AsGaInP [Pmm2] (-1% (100) biaxial strain) was studied in PET-MAD-S 1.6+D3(BJ) (machine-learned potential) (remark: without LO-TO splitting), where its top zone-centre optical mode equals 330 cm⁻¹. Within PBE+D3(BJ), S2SiTi [Pmm2] (remark: without LO-TO splitting) is found to have a top zone-centre optical mode of 327 cm⁻¹. Within SevenNet-l3i5 (machine-learned potential), CaCdO6Si2 [C2/c] (remark: without LO-TO splitting) is found to have a top zone-centre optical mode of 1015 cm⁻¹. Within MACE-MPA-0 (machine-learned potential), Ag2AuSn [Fm-3m] (remark: without LO-TO splitting) is found to have a top zone-centre optical mode of 116 cm⁻¹.